## hexagonal lanthanum(III) oxide (space group P-3m1), defect pair of substitutional germanium on the lanthanum site and substitutional fluorine on the oxygen site (GeLa–FO), minimum-energy configuration at every charge state
DFT-r2SCAN results
remark: not checked against measurements
minimum principal component of the elastic dipole tensor, charge state +2, Fermi level at the valence band maximum (positive for expansion): -9.3 eV
intermediate principal component of the defect elastic dipole in charge state +2, Fermi energy at the valence-band maximum, positive for a defect that expands the host: -6.8 eV
maximum eigenvalue of the elastic dipole tensor P_ij for q = +2 and E_F = E_VBM (positive = expansive): 6.2 eV

## the reaction CH2NC* → CH2* + CN* on Ni/Si-terminated NiSi(111)
RPBE//rev-vdW-DF2 results
remark: not checked against measurements
ΔE_r (each adsorbed species calculated separately): -0.21 eV

## periclase (magnesia), defect pair of a missing oxygen atom and substitutional gallium on the magnesium site (VO–GaMg), charge 0, spin 1/2, about C4v symmetry, nucleus: O with 6 Mg at 2.10 to 2.11 Å, 4.51 Å from the atom with the most spin, mean of 4 alike
PBEsol on HSE06 geometries results
remark: the sign means little, as η is near 1
C_Q(¹⁷O): -0.20 MHz

## In-Ga-Zn oxide (amorphous, 2:3:1 metal atomic ratio), Ga atom (bonded to 4 O at 1.82 to 1.89 Å), undefected host, quenched structure no. 4
DFT-r2SCAN results
remark: such values missed their lab check; a learned potential made the glass
C_Q(⁷¹Ga): 13.2 MHz
electric field gradient asymmetry parameter: 0.63

## Si(OH)3-PH2 + H2O, Si-P bond cleavage in aqueous solution (cluster model of phosphorus-doped silicon), 3 additional explicit water molecules, pure water, associative mechanism
r²SCAN-D4/SMD//B3LYP-D4 results
remark: this method missed its lab check
reactant-complex free energy at 25 °C, referenced to the free reactants: 6.6 kJ mol⁻¹
relative Gibbs energy of TS1 (Si-O formation, 25 °C, separated reactants taken as zero): 55.0 kJ mol⁻¹
Gibbs free energy at 25 °C of adduct intermediate Int1 referenced to the infinitely separated reactants: 49.4 kJ mol⁻¹
Gibbs free energy ΔG at 25 °C of the second transition state, in which the Si–P bond breaks and H is transferred, referenced to infinitely separated reactants: 77.6 kJ mol⁻¹
Gibbs free energy change at 25 °C from the separated reactants to the second intermediate, with the bond broken and a new group bonded to the central atom: 44.2 kJ mol⁻¹
free energy of the H-transfer transition state TS3 relative to the isolated reactants at 25 °C: 54.8 kJ mol⁻¹

## monoclinic hafnium dioxide (space group P21/c), defect pair of a missing oxygen atom and a missing oxygen atom (VO–VO), first O site 4-coordinate by Hf, mean 2.20 Å, second O site 3-coordinate by Hf, mean 2.08 Å, spin-only moments 0 μB (charge +2) and 1 μB (charge +1), charge +2 in a higher-lying local minimum
DFT-r2SCAN results
remark: the pair isn't bound at some charges; from an extrapolated curve; such barriers missed their lab check, and real ones can be far lower
classical barrier for electron capture at charge state +2 (configuration-coordinate diagram): 0.34 eV

## In-Ga-Zn oxide (amorphous, 10:1:1 metal atomic ratio), O atom (bonded to 2 In and 1 Ga; to 2 In, 1 Ga and 1 Zn without the defect; 3.19 Å from the defect) at interstitial H (charge +1; as a hydroxyl; nearest metals In at 2.7 Å, In at 2.7 Å, In at 2.9 Å, Zn at 3.1 Å and In at 3.1 Å)
HSE06 on r²SCAN geometries results
remark: such values missed their lab check; a learned potential made the glass
¹⁷O quadrupolar coupling constant C_Q: 4.51 MHz

## bare Mo(110), ordered monolayer of the thiol C6HF5S (R-SH → RS* + ½ H2, R = pentafluorophenyl), 4.09 molecules per nm², 2 per cell
r²SCAN+rVV10 on rev-vdW-DF2 geometries results
remark: not checked against measurements
average reaction energy per adsorbate (uncoated surface and gas as reference, negative = favourable): -2.97 eV
work function Φ of the uncoated substrate: 4.77 eV

## polar orthorhombic (Pca21) Hf0.5Zr0.5O2 with Ca on 3.12% of the cation sites and W on 3.12% of the cation sites, stress-free, one quasi-random Hf15Zr15CaWO64 cell, uniform polarization reversal with the polar and spacer layers swapping roles
DFT-PBEsol results
remark: not checked against measurements
ferroelectric switching energy barrier: 49.2 meV per formula unit
energy difference between the reversed and initial states at fixed dopant positions: 0.2 meV per formula unit
ferroelectric polarization P_s along c, half of the total reversal 2P_s: 53.4 μC cm⁻²

## amorphous indium-gallium oxide (3:1 In:Ga), In atom (bonded to 5 O; to 6 O without the defect; 3.77 Å from the defect) at an O vacancy (charge +2; the missing O was bonded to 4 In; nearest metals In at 2.2 Å, In at 2.4 Å, In at 2.7 Å, In at 2.7 Å and In at 3.3 Å)
LAK on r²SCAN geometries results
remark: such values missed their lab check, which had only other elements; a learned potential made the glass; includes a lasting rearrangement of the glass
¹¹⁵In C_Q: -172 MHz

## ordered Hf0.5Zr0.5O2 (space group Pc), defect pair of an interstitial hydrogen atom and substitutional tantalum on the hafnium site (H_i–Ta_Hf), polar orthorhombic phase, Hf and Zr in alternate (001) planes, charge +1, spin 1/2, about C1 symmetry, nucleus: H with 1 O at 0.98 Å, 1 Zr at 2.42 Å and 1 Hf at 2.44 Å, part of the defect, 2.74 Å from the atom with the most spin
DFT-HSE06 results
remark: this charge is never the stable one
smallest-magnitude principal value of the ¹H hyperfine tensor: -2.26 MHz
¹H principal hyperfine coupling constant (intermediate in magnitude): -2.46 MHz
largest-magnitude principal value of the ¹H hyperfine tensor: 12.0 MHz

## a-SiCN:H (21 at.% H, Si46N32C26H28), reaction Si-N + HCl → Si-Cl + H-N of one molecule with one Si-N bond, for a single 1.79 Å bond selected for a low-lying final state, target Si attached to 1 H and 3 N, leaving N 3-fold coordinated by Si at 89° and 120° to the bond
rev-vdW-DF2 on r²SCAN+rVV10 geometries results
remark: not checked against measurements; the glass is a bond-switching model; this glass's gap and easiest reactions may be those of defects
encounter complex energy relative to the infinitely separated molecule and glass: -0.59 eV

## low-density amorphous InGaZnO4 (5.24 g/cm³), In atom (with a share of the trapped electrons; neighbours O at 2.10, 2.17, 2.20, 2.24 and 2.32 Å; nearest metal In at 2.86 Å; 1.98 Å from the defect) at an O vacancy with one H 2.6 Å away (charge -1; as H on metal; the missing O was bonded to 2 In and 2 Zn; the metals nearest to the vacant site are In at 1.6 Å, In at 2.0 Å, Zn at 2.2 Å, Zn at 2.3 Å and Ga at 3.4 Å)
LAK on r²SCAN geometries results
remark: such values missed their lab check, which had only other elements; a learned potential made the glass; metals trap two of the electrons, and in HSE06 such forms are almost never as stable as charge +1
¹¹⁵In C_Q: 181 MHz
electric field gradient asymmetry parameter: 0.65

## vapor-phase conversion of SiH(CH3)3 and CF3 into Si(CH3)3 and CHF3 by an abstraction mechanism
transition-state theory with Eckart tunneling on ωB97M-V//ωB97X-D3(BJ) results
common logarithm of the limiting high-pressure reaction probability per collision at 100 °C: -6.0
common logarithm of the limiting high-pressure reaction probability per collision at 200 °C: -5.7
common logarithm of the limiting high-pressure reaction probability per collision at 300 °C: -5.4
common logarithm of the limiting high-pressure reaction probability per collision at 400 °C: -5.2

## In-Ga-Zn oxide (amorphous, 2:1:1 metal atomic ratio), Zn atom (bonded to 4 O; 2.89 Å from the defect) at interstitial H (charge +1; as a hydroxyl; nearest metals Zn at 2.5 Å, In at 2.6 Å, Zn at 2.7 Å, Ga at 2.9 Å and Zn at 2.9 Å)
HSE06 on r²SCAN geometries results
remark: such values missed their lab check; a learned potential made the glass; includes a lasting rearrangement of the glass
⁶⁷Zn NQCC (C_Q): 24.3 MHz

## wet-etch step in which aqueous OH⁻ breaks the Ge-Si bond of the SiGe cluster model Ge(OH)F2-SiH3, associative attack at 1 molar etchant, with 3 more water molecules included explicitly
PBE0-D3(BJ)/SMD//B3LYP-D4 results
remark: this method missed its lab check; ωB97M-V's barriers for Ge and SiGe are far above those from measured etch rates
Gibbs energy of activation at 25 °C taken as the largest increase from the reactants or any preceding minimum: 140.3 kJ mol⁻¹
log10(k_Eyring/s⁻¹) per bond at 25 °C with 1 mol/L etchant: -11.8

## [Co(C5H7NO4)(H2O)3] in water, octahedral, quartet, ligand bound by 1 amine N and 2 carboxyl O; ligand, in any protonation state: L-glutamate
B3LYP-D4/C-PCM with no outer waters results
minimum Co–O_carboxyl bond distance: 2.059 Å
longest bonded Co–O(carboxy) distance: 2.078 Å
bond distance between the cobalt centre and the ligand's amine N atom: 2.130 Å
shortest Co–O_w bond distance: 2.163 Å
longest Co–O(aqua) distance: 2.180 Å

## OH-terminated α-cristobalite SiO2(101) bearing 4.9 single Si–OH groups per square nanometer, C atom (in C7H11HfO2; bonded to H, 2 C and Hf; one of 4 alike) of the adsorbed product of the step O-Hf(MeCp)2(OMe)* + H2O → O-Hf(MeCp)(OH)(OMe)* + MeCpH (earlier: Hf(MeCp)2Me(OMe) binds at O-H and loses Me as CH4), θ = 0.61 nm⁻²
PBEsol ΔSCF on r²SCAN+rVV10 geometries results
remark: not checked against measurements; the product may have lower forms
core-level C 1s binding-energy shift (relative to C bonded to H, 2 C and Hf in gaseous Hf(MeCp)2Me(OMe), a mean over 4 such atoms): 0.58 eV

## FeF3(01-12) at its fivefold site, reaction Fe* + 3 F* + 2 Al(CH3)3(g) → Fe vacancy + FeF(CH3)2(g) + 2 AlF(CH3)2(g) at a top Fe atom (originally bonded to 5 F), 1.33 nm² cell
rev-vdW-DF2//r²SCAN+rVV10 results
remark: r2SCAN+rVV10 missed its lab check on which materials etch
overall ΔE per removed atom: 1.85 eV

## (110)-oriented Si slab with one Si-H bond per top atom, to which 0.8 HCl per nm² is then added, recoil ejection of SiCl from the surface, SiCl recoiling as a unit along the outward normal, bound to the surface by 3 Si–Si bonds, its Si initially 2.59 Å below the uppermost atom, 1.25 nm² supercell at 0 K
DFT-r2SCAN results
remark: on a coarse k-mesh that may miss the band edges
calculated E_g (slab, before recoil): 2.14 eV

## initially bare (1-102) surface of α-Al2O3 after O → 2 Cl exchange at 4.1 O sites per nm², in-plane supercell area: 1.22 nm2
r²SCAN+rVV10 results
remark: a rebuilt layer, which a real surface needn't reach
back-bond scission count per cell: 12

## gaseous CuF(OH), name: fluoro(hydroxo)copper
binary-encounter-Bethe (BEB) theory on G0W0 levels//ωB97X-D3(BJ) results
remark: not checked against measurements
σ_ion (total, electron impact, 12 eV): 0.00130 Å²
σ_ion (total, electron impact, 15 eV): 0.361 Å²
σ_ion (total, electron impact, 20 eV): 1.46 Å²
σ_ion (total, electron impact, 30 eV): 3.20 Å²
σ_ion (total, electron impact, 50 eV): 5.09 Å²
σ_ion (total, electron impact, 70 eV): 5.91 Å²

## reaction Hf(NH2)Cp2Cl* → HfCp2Cl* + NH2* on Hf/N-terminated HfN(100)
RPBE//rev-vdW-DF2 results
transition-state energy relative to the adsorbed reactant: 0.89 eV

## B on W's site in amorphous W36Si14N50, mean over sites
PBEsol on r²SCAN geometries results
remark: not checked against measurements; a learned potential made the glass
substitutional defect formation energy (bulk B and bulk W reservoirs): 0.14 eV

## baddeleyite (zirconium oxide), defect pair of substitutional silicon on the zirconium site and substitutional hafnium on the zirconium site (SiZr–HfZr), charge -1, spin 1/2, about C1 symmetry, nucleus: Zr with 7 O at 2.03 to 2.31 Å, 2.93 Å from the atom with the most spin
DD-PBE0 on HSE06 geometries results
remark: the isotropic part is numerically unsure by about 3 MHz; the isotropic part lacks core polarization
⁹¹Zr isotropic hyperfine coupling constant: -5.52 MHz

## inverse spinel dizinc stannate (space group P4122), substitutional tantalum on the zinc site (TaZn), at the 4a Wyckoff position with 6 O nearest neighbours, average distance 2.13 Å
DFT-HSE06 results
remark: a lower state may be missing; spin-orbit coupling matters here, and is left out; less sure for a partly filled d or f shell; the host's gap may be too narrow
(3+/2+) charge transition level above the VBM: 3.10 eV
(3+/2+) charge transition level below the CBM: 0.21 eV

## Zn_4 cluster on monolayer MoTe2, not reacted with the substrate
r²SCAN+rVV10 results
remark: this method missed its lab check
relative energy of the upright or heaped isomer with respect to the flat-lying isomer: -0.03 eV

## gas-phase oxidative-addition pathway from RhCl(PF3) + HF to RhHClF(PF3)
ωB97X-D3(BJ) results
q_Hirshfeld(Rh) in the first reactant: 0.35 e
r(F-H) for the reacting bond of reactant 2: 0.93 Å
F–H Mayer bond order in the second reactant (reacting bond): 0.97
F Hirshfeld charge (reactant 2): -0.22 e

## Os (space group P63/mmc), free-standing 0.65 nm thick (0001) film, 3 atomic layers, with 7.7 Cl atoms/nm² adsorbed in an ordered layer on the top face
DFT-r2SCAN results
relaxed d_1,2 (top layer = 1): 2.064 Å
relaxed d_2,3 (top layer = 1): 2.091 Å

## monolayer of SnSe2 atop a polar Al2Se3 monolayer isostructural with α-In2Se3, 1×1 stacked on 1×1, lattice mismatch accommodated by straining the polar layer, polarized away from SnSe2 with its sixfold-coordinated side in contact
optB86b-vdW results
remark: not checked against measurements
calculated band gap: 0.74 eV

## amorphous gallium-zinc oxide (1:2 Ga:Zn), O atom (bonded to 1 Ga and 2 Zn; 2.84 Å from the defect) at an O vacancy (charge +2; the missing O was bonded to 4 Zn; nearest metals Zn at 2.2 Å, Zn at 2.6 Å, Zn at 2.8 Å, Ga at 3.1 Å and Zn at 3.3 Å)
LAK on r²SCAN geometries results
remark: such values missed their lab check; a learned potential made the glass; includes a lasting rearrangement of the glass
¹⁷O quadrupolar coupling constant C_Q: 4.76 MHz

## amorphous indium-gallium oxide (2:1 In:Ga), In atom (neighbours O at 2.06, 2.25, 2.27, 2.43 and 2.48 Å; H at 2.16 Å; nearest metal Ga at 2.99 Å; 1.9 Å from the defect) with the most spin in its sphere at an O vacancy with one H 2.7 Å away (charge 0; as H on metal; the missing O was bonded to 2 In and 2 Ga; the metals nearest to the vacant site are In at 1.9 Å, Ga at 2.1 Å, In at 2.2 Å, Ga at 2.5 Å and Ga at 3.6 Å)
LAK on r²SCAN geometries results
remark: a learned potential made the glass; this form is never the stable one in HSE06
s-channel spin population in the atom's projector augmented-wave sphere: 0.106 electrons
spin-up minus spin-down p occupancy of the atom's PAW sphere: 0.066 electrons
d component of the site-projected spin magnetisation (PAW sphere): 0.004 electrons